Calculated properties

| Formula | System | Theory | Remark | N↑ − N↓ at 1.6 Å separation |
|---|---|---|---|---|
| isolated system of one neutral argon atom and one neutral manganese atom | spin-polarized (unrestricted), lowest state found | scalar-relativistic LDA | unlike r2SCAN's | 3 |